Simulation summary

Q: What does rVV10 give for Nb3S2 (I4/mmm)?
A: The V/N is 18 Å³ per atom.

Task: estimate the HSE06+D3(BJ) result for C2H3CuClN (P21/m).
Answer: calculated smallest valence-to-conduction band gap at the same k-point 4.163 eV

Task: estimate the GGA-PBEsol result for Rb$_{3}$AuBr$_{2}$ (I4/mmm) (remark: without LO-TO splitting).
Answer: highest-frequency Γ mode without LO–TO splitting 86 cm⁻¹

Task: estimate the HSE06+D3(BJ) result for HgSbP (Cm) (+1.6% uniaxial strain along [010], other dimensions held).
Answer: density of electronic states g(E) within roughly 0.2 eV on either side of the Fermi level 0.048 states/eV per atom

Task: estimate the HSE result for CaCo$_{2}$Si$_{2}$ (I4/mmm) (+1.2% biaxial strain in the (001) plane).
Answer: lowest q = 0 optical phonon frequency ν$_{opt}$ (minus sign if imaginary) 211.4 cm⁻¹

Q: What does WC give for TaCu2Ga3 (P4/mmm)?
A: The calculated E$_{gap}$ is 0.0 eV.

Task: estimate the r²SCAN result for AgCd$_{2}$AlTe$_{4}$ (I$\bar{4}$2m) (at 4.5 GPa) (remark: without LO-TO splitting).
Answer: highest-frequency Γ mode without LO–TO splitting 334 cm⁻¹

Task: estimate the GGA-PBEsol result for Ag$_{2}$In$_{2}$SeS$_{3}$ (C2) (+1% biaxial strain in the (001) plane) (remark: without LO-TO splitting).
Answer: highest-frequency Γ mode without LO–TO splitting 303 cm⁻¹

Task: estimate the DD-r2SCANH result for BAl4As4Sb (Imm2).
Answer: calculated smallest valence-to-conduction band gap at the same k-point 1.171 eV

Q: What does GGA-PBEsol give for ordered In0.25Ga0.25Al0.5P (P-4m2)?
A: The bulk modulus B$_{0}$ is 81 GPa.

Q: What does HSE give for KCdYF$_{6}$ (P312)?
A: The calculated smallest valence-to-conduction band gap at the same k-point is 7.263 eV, the modulus of rigidity (Hill average) is 11.72 GPa, the Young's modulus (Voigt–Reuss–Hill average) is 30.51 GPa, the elastic stiffness c11 is 63.81 GPa, the elastic stiffness c12 is 36.25 GPa and the elastic stiffness c13 is 15.97 GPa.

Q: What does HSE give for MgGeAs$_{2}$ (I$\bar{4}$2d) (at 4.5 GPa)?
A: The volume change is -6.372 %.